Simulation summary

1. NbSe2F (space group P4/mmm): DFT (r2SCAN) theoretical band-gap energy 0.00 eV
2. RbNaF2 (space group R-3m): PBE0@PBE theoretical band-gap energy 8.75 eV
3. I-AuBr, biaxially strained by +1.5% in the (001) plane: optB88-vdW hole conductivity effective mass (directional harmonic mean) 0.511 mₑ, energy relative to the unstrained structure 0.896 meV/atom, average in-plane stress (tensile positive) 0.321 GPa
4. ordered Ge0.5Si0.5O2 (space group No. 9), biaxially strained by +1% in the (100) plane: revTPSS energy relative to the unstrained structure -0.081 meV/atom, average in-plane stress (tensile positive) 0.255 GPa
5. InGa5Sc2N8 (space group P-42m): DFT (PBEsol) elastic stiffness constant C33 228.7 GPa, elastic stiffness constant C44 90.96 GPa, ν (Hill average) 0.322, isotropic aggregate VP 6.822 km s⁻¹, transverse wave speed cT in a polycrystalline solid 3.493 km s⁻¹, Debye temperature from elastic wave velocities 501.5 K
6. Ti7Nb2 (space group P-6m2): DFT (PBE) E_f 0.04 eV atom⁻¹
7. ordered W0.5Mo0.5N (space group No. 156): DFT (PBE) E_f -0.32 eV atom⁻¹
8. ScGa2PO7 (space group No. 8), +1.5% axial strain in the [010] direction: GW (G0W0@PBEsol) theoretical band-gap energy 6.45 eV
9. ZnCd3Se2Te2 (space group P3m1): DFT (PBE) mean atomic volume 31.4 A^3/atom
10. NiSe (space group No. 225), biaxially strained by +1.5% in the (001) plane: DFT (PBEsol) D_calc 7.592 g/cc, ⟨dNN⟩ 2.433 Å, distance from selenium to the closest atom in its first coordination shell 2.433 Å, maximum distance from Se to its first-shell neighbors 2.488 Å, (001) out-of-plane strain -0.739 %; vs expt.: unstrained NiSe (phase not stated): density 7.2 g/cm³ (300 K)
11. In3Ag5O4 (space group No. 6): DFT (PBE) E_f -0.33 eV atom⁻¹
12. W2MoS4Se2 (space group No. 156), +2% axial strain in the [0001] direction: PBE+D3(BJ) mean atomic volume 18.4 A^3/atom
13. KMgF3 (space group Pm-3m), on the lattice of KMnF3: SevenNet-0 (machine-learned potential) shear modulus (VRH average) 27.02 GPa, VRH-averaged elastic modulus E 64.12 GPa, elastic stiffness constant C11 60.66 GPa, elastic stiffness constant C12 20.78 GPa, elastic stiffness constant C44 33.12 GPa, ν (Hill average) 0.186; vs expt.: unstrained KMgF3 (perovskite, Pm-3m): shear modulus 48.75 GPa (single crystal, 293 K, Hill average of single-crystal constants, ultrasonic pulse), Poisson's ratio 0.234 (single crystal, 298 K, Hill average of single-crystal constants, ultrasonic pulse)
14. Fe2Pd (space group No. 139): WC density of states N(E) averaged over approximately EF ± 0.2 eV 0.811 states/eV per atom, mean Fermi speed 3.498 10⁵ m/s, spin polarisation near the Fermi level -58.75 %, max. atomic spin moment ms 2.704 μB
15. Ta2V3Si (space group No. 194), biaxially strained by +3% in the (0001) plane: DFT (PBE) theoretical band-gap energy 0.00 eV
16. ordered Sn0.5Ge0.5O2 (space group No. 31), -2.4% biaxial (001) strain at constant perpendicular cell length: rigid-ion Morse (force field) energy relative to the unstrained structure 23.06 meV/atom, average in-plane stress (tensile positive) -15.25 GPa